First-principles data

r2SCAN shifted to the HSE06 gap run on K3Na2ReO6 [C2/m, #12] finished: direct absorption onset at α = 1 μm⁻¹ = 3.96 eV, calculated offset of the absorption onset above the band gap = 0.29 eV, direct absorption onset at α = 10 μm⁻¹ = 4.29 eV, absorption coefficient at 589 nm from direct transitions = 0.00 per μm, ideal solar cell efficiency η (thickness L = 0.5 μm, direct absorption) = 0.1 %
r2SCAN+rVV10 shifted to the HSE06 gap run on C11H12N4O [P-1, #2] finished: direct absorption onset at α = 1 μm⁻¹ = 4.16 eV, calculated offset of the absorption onset above the band gap = 0.06 eV, direct absorption onset at α = 10 μm⁻¹ = 4.28 eV, absorption coefficient at 589 nm from direct transitions = 0.00 per μm, ideal solar cell efficiency η (thickness L = 0.5 μm, direct absorption) = 0.0 %
r2SCAN+rVV10 shifted to the HSE06 gap run on NaTlCuCl6 [C2, #5] finished: direct absorption onset at α = 1 μm⁻¹ = 3.40 eV, calculated offset of the absorption onset above the band gap = 0.43 eV, direct absorption onset at α = 10 μm⁻¹ = 4.28 eV, absorption coefficient at 589 nm from direct transitions = 0.00 per μm, ideal solar cell efficiency η (thickness L = 0.5 μm, direct absorption) = 1.9 %
r2SCAN+U+rVV10 shifted to the HSE06 gap run on CdMnBr4 [R-3m, #166] finished: direct absorption onset at α = 1 μm⁻¹ = 4.63 eV, calculated offset of the absorption onset above the band gap = 0.72 eV, direct absorption onset at α = 10 μm⁻¹ = 5.13 eV, absorption coefficient at 589 nm from direct transitions = 0.00 per μm, ideal solar cell efficiency η (thickness L = 0.5 μm, direct absorption) = 0.0 %
r2SCAN shifted to the HSE06 gap run on Na3ErY2S6 [C2/m, #12] (remark: 4f levels left out) finished: direct absorption onset at α = 1 μm⁻¹ = 4.11 eV, calculated offset of the absorption onset above the band gap = 0.85 eV, direct absorption onset at α = 10 μm⁻¹ = 4.16 eV, absorption coefficient at 589 nm from direct transitions = 0.00 per μm, ideal solar cell efficiency η (thickness L = 0.5 μm, direct absorption) = 0.0 %
r2SCAN+rVV10 shifted to the HSE06 gap run on C21H16NOP [P-1, #2] finished: direct absorption onset at α = 1 μm⁻¹ = 3.40 eV, calculated offset of the absorption onset above the band gap = 0.03 eV, direct absorption onset at α = 10 μm⁻¹ = 3.56 eV, absorption coefficient at 589 nm from direct transitions = 0.00 per μm, ideal solar cell efficiency η (thickness L = 0.5 μm, direct absorption) = 1.6 %
r2SCAN+rVV10 shifted to the HSE06 gap run on Tl2HfBr4Cl2 [C2/m, #12] finished: direct absorption onset at α = 1 μm⁻¹ = 4.45 eV, calculated offset of the absorption onset above the band gap = 0.31 eV, direct absorption onset at α = 10 μm⁻¹ = 4.62 eV, absorption coefficient at 589 nm from direct transitions = 0.00 per μm, ideal solar cell efficiency η (thickness L = 0.5 μm, direct absorption) = 0.0 %
r2SCAN shifted to the HSE06 gap + spin-orbit coupling run on SrBi2ZrO6 [R3, #146] finished: direct absorption onset at α = 1 μm⁻¹ = 3.58 eV, calculated offset of the absorption onset above the band gap = 0.03 eV, direct absorption onset at α = 10 μm⁻¹ = 3.66 eV, absorption coefficient at 589 nm from direct transitions = 0.00 per μm, ideal solar cell efficiency η (thickness L = 0.5 μm, direct absorption) = 0.9 %